Computed values

[PET-MAD-S 1.6 (machine-learned potential)] ordered In0.4Al0.6P (#119) (remark: without LO-TO splitting): highest zone-center phonon frequency = 452 cm⁻¹
[PET-OMat-S (machine-learned potential)] BiCa (#194), -0.8% isotropic strain within the (0001) plane: lowest optical phonon at the zone centre (negative if imaginary) = 63.56 cm⁻¹